Computed values

compound	space group	case	theory	remark	result
MnAu2Ga	Fm-3m, #225	-	DFT (PBEsol)	-	electronic DOS in a window of about ±0.4 eV centered on the Fermi energy 0.408 states/eV per atom; DOS spin polarization near EF -18.84 %; maximum site-projected spin moment 3.835 Bohr magnetons
Ag2Ga2SO3	C2, #5	-	SevenNet-l3i5 (machine-learned potential)	-	G_VRH 18.03 GPa; E_VRH 50.15 GPa; highest Gamma-point phonon wavenumber of the calculated cell 663.3 cm⁻¹; Hill-averaged Poisson ratio 0.390; longitudinal wave velocity of the polycrystalline aggregate 4.187 km s⁻¹; transverse elastic wave velocity in the polycrystal 1.776 km s⁻¹
Sc2Pd3Al	P-3m1, #164	Cd at the Al position, site fraction 1/8	r2SCAN meta-GGA	-	electronic DOS in a window of about ±0.4 eV centered on the Fermi energy 0.530 states/eV per atom
Co4Ni	Immm, #71	-	DFT (PBEsol)	without LO-TO splitting	highest-frequency Γ mode without LO–TO splitting 259 cm⁻¹
Hf4PtPd	P4/mmm, #123	-	optB88-vdW	-	electronic DOS in a window of about ±0.4 eV centered on the Fermi energy 0.609 states/eV per atom
ZrTaRu	-	(110) film, about 11 Å thick, with Co for the outermost Ru	HSE12s	-	work function φ 3.92 eV
Ga6Te5Se	-	Sn at the Ga position (site 2 of 6) in a sheet, site fraction 1/18	DFT (PBEsol)	doubtful	ΔE_sub 0.94 eV
Ti2AlO5	Cmcm	(001) surface, 4.8 Å film	DFT-LDA	doubtful: it includes the strain energy of another functional's geometry	surface energy per unit area 1.85 J/m²
NbIrCu4	F-43m, #216	neutral Cu on the Ir site, simulation box of 24 atoms	DFT (PBEsol)	-	electronic DOS in a window of about ±0.4 eV centered on the Fermi energy 0.443 states/eV per atom
Hf5Mn4Fe	P4/mmm, #123	(101)-oriented surface, 12.2 Å slab	DFT (PBEsol)	-	electronic DOS in a window of about ±0.2 eV centered on the Fermi energy 1.016 states/eV per atom; DOS spin polarization near EF -35.68 %; maximum site-projected spin moment 3.646 Bohr magnetons
Sr2Pt4Ga3Sb	P-4m2, #115	neutral vacancy on the Pt sublattice (site 1 of 3), 30 atoms per supercell, pure elements as reference	r2SCAN meta-GGA	-	formation energy 1.30 eV
tetragonal Y2Ge2O7	-	-	HSE06 hybrid DFT	-	bulk elastic modulus 147 GPa
Sn4BiP2	C2/m, #12	-	r2SCAN meta-GGA	-	electronic DOS in a window of about ±0.4 eV centered on the Fermi energy 0.354 states/eV per atom
ordered GaTe0.5S0.5	C2/m, #12	sheet, 1-layer slab	r²SCAN+D3(BJ)	-	reciprocal of the direction-averaged inverse hole effective mass 3.234 m_0
PtCu5Zn6	Immm	neutral Cu vacancy (site 3 of 3), 36-atom cell	DFT (PBEsol)	-	electronic DOS in a window of about ±0.4 eV centered on the Fermi energy 0.281 states/eV per atom
TaRu3Co2Al4	Amm2, #38	-	PET-OMat-S (machine-learned potential)	-	softest optical mode frequency at q = 0 (negative if unstable) 89.23 cm⁻¹